Calculated properties

w-AlN, oxygen-for-nitrogen substitution next to a boron-for-aluminum substitution, spin-1/2 center with charge 0, near-Cs symmetry / HSE06 hybrid DFT / total spin population on the Al atoms: 0.26 electrons / total spin population on the B atoms: 0.49 electrons / total spin population on the N atoms: 0.25 electrons / total spin population on the O atoms: 0.00 electrons
C (Fd-3m), Mg on C's site next to interstitial H, charge 0, spin 1/2, about Cs symmetry / PBEsol on HSE06 geometries / total spin population on the C atoms: 0.93 electrons / total spin population on the H atoms: 0.01 electrons / total spin population on the Mg atoms: 0.05 electrons
gaseous Ga(OAc)2, name: bis(acetato)gallium / binary-encounter-Bethe (BEB) theory on G0W0 levels//ωB97X-D3(BJ) (remark: this method missed its lab check) / σ_max (total electron-impact ionization): 18.5 Å²
*CH3N(CH3)CHCH → *CH3N(CH2)CHCH + *H on the Co/Si-terminated CoSi2(110) facet / rev-vdW-DF2 (remark: not checked against measurements) / reaction energy for separately adsorbed reactants and products: 0.16 eV